DFT results

## rhombohedral elemental antimony (space group R-3m)
r²SCAN results
density: 6.422 g/cm³
mean distance to the nearest neighbour: 2.928 Å
lattice constant a: 4.345 Å
lattice constant c: 11.55 Å
mean distance from the Sb site to its 6 nearest neighbours: 3.180 Å
observed: density = 6684 kg/m³ (α, 293 K), a = 4.3, c = 11.252 Å (A7, alpha-arsenic type)